When tetragonal GaSb2O4Br (P4/mmm) (in the InSb2O4Br lattice) is calculated with HSE06+BSE, the median of the energy distribution of optical transitions is 5.362 eV.